- cubic intermetallic NbSn in P213, #198: r2SCAN meta-GGA lattice constant a 5.446 Å, density 8.702 g/cm³, mean distance to the nearest neighbour 2.764 Å
- cubic intermetallic TiRuRhSn in F-43m, #216: DFT-LDA density of states within about 0.2 eV of the Fermi level 1.195 states/eV per atom, mean Fermi velocity 1.936 10⁵ m/s
- trigonal sodium lithium zinc selenide (NaLiZnSe2) in P3m1, #156: WC energy of formation -0.98 eV per atom
- tetragonal intermetallic ZnScZr2 in P4mm, #99, on the lattice of MgScZr2: DFT (PBEsol) density of states within about 0.2 eV of the Fermi level 1.220 states/eV per atom, mean Fermi velocity 1.959 10⁵ m/s, Drude plasma energy (mean over directions) 3.021 eV, Drude plasma energy (in the basal plane) 3.207 eV, Drude plasma energy (along c) 2.612 eV, resistivity times mean free path, ρλ (mean over directions) 16.35 10⁻¹⁶ Ω m²
- rhombohedral calcium mercury oxide (Ca2HgO3) in R-3m, #166: mTASK hole mass (harmonic mean over directions) 1.294 m_e
- monoclinic sodium lithium beryllium telluride (NaLi3Be2Te4) in Cm, #8: HSE06 hybrid DFT density 4.132 g/cm³, mean distance to the nearest neighbour 2.646 Å, lattice constant a 13.24 Å, lattice constant b 6.120 Å, lattice constant c 6.464 Å, β of the conventional cell 118.6 °
- tetragonal lanthanum oxybromide (LaOBr) in P4/nmm, #129, at 0.5 GPa: LDA+SOC (remark: without LO-TO splitting) top optical phonon 453 cm⁻¹
- tetragonal calcium nickel copper silicide (CaNiCuSi2) in I-4m2, #119: PET-OMat-S (machine-learned potential) energy of formation -0.51 eV per atom
- tetragonal MgCd4SeTe4 in I-4m2, #119: HSE06 hybrid DFT density 5.243 g/cm³, mean distance to the nearest neighbour 2.780 Å, lattice constant a 4.573 Å, lattice constant c 32.20 Å, mean distance from the Mg site to its 4 nearest neighbours 2.794 Å
- orthorhombic beryllium mercury cadmium sulfide (BeHgCdS3) in Imm2, #44: r2SCAN meta-GGA lowest optical phonon at the zone centre (negative if imaginary) 24.38 cm⁻¹
- L12 Pd3V, +0.75% uniaxial strain along [111]: MEAM (force field) (remark: not the ground state; without LO-TO splitting) top optical phonon 257 cm⁻¹
- tetragonal ordered Hg0.6Zn0.4Te in I-4m2, #119, +2.4% uniaxial strain along [001], other dimensions held: BEEF-vdW energy relative to the unstrained cell 2.642 meV/atom, uniaxial stress, positive in tension 1.036 GPa
- pyrite-type PbO2 in Pa-3: DFT (PBEsol) lowest optical phonon at the zone centre (negative if imaginary) -34.77 cm⁻¹
- Ti2ZrVGe2 in P-4m2: SG4 energy of formation -0.57 eV per atom
- Ag2HgGeSe2Te2 in Fmm2, -1.5% uniaxial strain along [100]: SG4 volume 28.3 Å³ per atom
- AlHf2N MAX phase: DFT-LDA volume 15.1 Å³ per atom
- tetragonal intermetallic Sc4Au4Cu3Ag in I4mm, #107: PET-MAD-S 1.6 (machine-learned potential) volume 17.2 Å³ per atom
- HfAuAl in P-6m2: PET-OMat-S (machine-learned potential) elastic Debye temperature 291.3 K
- B19 PtNb, +3.6% shear strain between [010] and [001]: AM05 density of states within about 0.2 eV of the Fermi level 0.874 states/eV per atom, mean Fermi velocity 3.928 10⁵ m/s
- hexagonal iron nickel phosphide (FeNiP) in P-62m, #189, +5.4% shear strain between [11-20] and [0001]: HSE06 hybrid DFT (remark: doubtful) energy relative to the unstrained cell 6.440 meV/atom, shear stress 3.244 GPa
- tetragonal intermetallic HfTiZnIn in P4mm, #99, -1.2% biaxial strain in the (001) plane: DFT (PBEsol) calculated band gap 0.00 eV
- CsKCd2SPo2 in Cm, +3.6% biaxial strain in the (001) plane, other dimensions held: r2SCAN+rVV10 energy relative to the unstrained cell 12.64 meV/atom, mean in-plane stress, positive in tension 1.414 GPa
- tetragonal intermetallic NbVW in I4mm, #107, on the lattice of VCrW: HSE06 hybrid DFT density of states within about 0.2 eV of the Fermi level 0.676 states/eV per atom, mean Fermi velocity 6.453 10⁵ m/s
- L12 Mn3Ge in Pm-3m, #221, -1% biaxial strain in the (001) plane: HSE06 hybrid DFT (remark: doubtful) energy relative to the unstrained cell 1.165 meV/atom, mean in-plane stress, positive in tension -1.224 GPa
- CsGaSe2 in C2/c, at 2 GPa: r2SCAN meta-GGA volume 31.2 Å³ per atom
- monoclinic intermetallic Sr2MgAlIn2 in Cm, #8: DFT (PBEsol) bulk modulus 39 GPa
- cubic intermetallic Cd3Sn in Pm-3m, #221: HISS elastic constant C44 2.88 GPa, Poisson's ratio (Hill average) 0.444, longitudinal speed of sound in a polycrystal 2.749 km/s, transverse speed of sound in a polycrystal 0.874 km/s, elastic Debye temperature 103.6 K
- W4NiGaC2 in P-6m2: DFT (PBEsol) elastic constant C44 108.9 GPa, Poisson's ratio (Hill average) 0.326, longitudinal speed of sound in a polycrystal 5.143 km/s, transverse speed of sound in a polycrystal 2.614 km/s, elastic Debye temperature 373.4 K
- rhombohedral intermetallic MnNi4Ga3 in R-3m, #166: PET-OMat-S (machine-learned potential) lowest optical phonon at the zone centre (negative if imaginary) 81.78 cm⁻¹
- trigonal WMoNaK3O8 in P3m1, #156, +1% uniaxial strain along [11-20], other dimensions held: HSE06 hybrid DFT (remark: doubtful: the cells may differ in a second way, such as a distortion that only some of them made, so their differences needn't come from the stated change; without LO-TO splitting) top optical phonon 976 cm⁻¹
- chalcopyrite Ga0.5Al0.5As in I-42d, #122: vdW-DF3-opt1 energy of formation -0.40 eV per atom
- Be2Zn3Se5 in R3m: GW (G0W0@r2SCAN) calculated smallest direct gap 3.332 eV